Q: What does r2SCAN+rVV10 give for C14H12F2MnO6 (No. 14)?
A: The ratio of bulk modulus to shear modulus is 2.93, the speed of sound (longitudinal) is 4.07 km/s, the v_t is 1.97 km/s, the average speed of sound is 2.21 km/s, the Debye temperature T_D is 311 K and the amorphous limit of the lattice thermal conductivity is 0.99 W/m-K.